non-crystalline Si<sub>21.3</sub>Zr<sub>6.7</sub>Ge<sub>5.3</sub>O<sub>66.7</sub>; r²SCAN+rVV10 (remark: a learned potential made the glass); mass density ρ<sub>m</sub> 3.033 g/cm³; E-modulus 68.926 GPa; average cation CN 4.325; mean nearest-neighbour bond distance 1.751 angstrom; formation energy E<sub>f</sub> -2.878 eV atom⁻¹